formula & system & method & electron affinity χ [eV] \\
\hline
Ge3N4O3Y2 & (100) surface slab, about 8 Å thick (on the ordered crystal's own axes) & MS-B86bl & 3.50 \\